Calculated properties

La10Ge3As3 [P31m], neutral H interstitial, 48-atom cell | DFT-LDA | density of states N(E) averaged over approximately EF ± 0.4 eV: 0.905 states/eV per atom